(100) cubic Ti₃ScN₄ surface [Pm3̄m] by PBEsol → surface energy 1.4 J/m2
cubic AuRa [Pm3̄m] by r²SCAN with the coupling to phonons → Sommerfeld coefficient γ in r2SCAN 6.57 mJ/(mol K²)
monoclinic Ge₂SiAs₃ [C2/m] by r²SCAN+rVV10 → bulk modulus 33 GPa
rhombohedral Ni₂O₃ [R3̄] by r²SCAN+U → lead of parallel spins over the best other order 4 meV per magnetic atom
rhombohedral Ta₃Ti₂ [R3̄m] by r²SCAN+rVV10 → density 12.02 g/cm³, energy above competing phases 71 meV/atom, cohesive energy 6.90 eV/atom, states at Fermi level 1.30 per eV per atom
hexagonal Ta₃IrO₉ [P6₃22] by HSE06, on the structure from r²SCANh, of the electrons alone, at long wavelengths → refractive index in HSE06 2.361, birefringence in HSE06 0.134
monoclinic Rh₂BiAsTe₂ [P2₁] by r²SCAN+rVV10 → density 9.57 g/cm³, energy above competing phases 50 meV/atom, cohesive energy 4.17 eV/atom
cubic BeZn₇Te₈ [F4̄3m] by r²SCAN+rVV10 → formation energy -0.5 eV/atom